First-principles data

MoP4Ta2W (space group Pmm2) | MACE-MPA-0 (machine-learned potential) (remark: without LO-TO splitting) | highest optical phonon frequency at Γ: 289 1/cm
Li2SrS2 (space group P-3m1) | PET-OMat-S (machine-learned potential) (remark: without LO-TO splitting) | highest optical phonon frequency at Γ: 388 1/cm
As5Ga3In3Sb (space group Pmm2) | PET-OMAD-S (machine-learned potential) (remark: without LO-TO splitting) | highest optical phonon frequency at Γ: 235 1/cm
CuLaP2 (space group I-4m2) | PET-OMat-S (machine-learned potential) (remark: without LO-TO splitting) | highest optical phonon frequency at Γ: 419 1/cm
NOZr3 (space group R32) | PBEsol (remark: without LO-TO splitting) | highest optical phonon frequency at Γ: 569 1/cm
BaF6KLa (space group P-6), constrained to the KLaPbF6 lattice | PET-MAD-S 1.6 (machine-learned potential) (remark: without LO-TO splitting) | highest optical phonon frequency at Γ: 415 1/cm
AuGaLaMg (space group F-43m) | r2SCAN (remark: without LO-TO splitting) | highest optical phonon frequency at Γ: 180 1/cm
AlBiMg2O6 (space group R3) | PBEsol (remark: without LO-TO splitting) | highest optical phonon frequency at Γ: 634 1/cm